Simulation summary

| Formula | Space group | Case | Method | Density of states within about 0.4 eV of the Fermi level [states/eV per atom] |
|---|---|---|---|---|
| HfV6Ga6 | Immm | neutral Hf-on-V antisite (site 2 of 2), 26-atom cell | MS-B86bl | 0.806 |
| alpha-YC2 | - | phosphorus substitutional on carbon, 1 in 16 | DFT (r2SCAN) | 0.244 |